Calculated properties

SrLaMg₂Ni (space group P4/mmm) was studied in r²SCAN, where its mean net atomic charge of Sr from Bader analysis equals 1.06 e, its mean net atomic charge of La from Bader analysis equals 0.72 e, its mean net atomic charge of Mg from Bader analysis equals 0.67 e and its mean net atomic charge of Ni from Bader analysis equals -3.13 e. Within HSE, HfZrTiPd₄P₄ (space group Pm) is found to have a bandgap calculated with spin–orbit coupling (SOC) of 0.00 eV.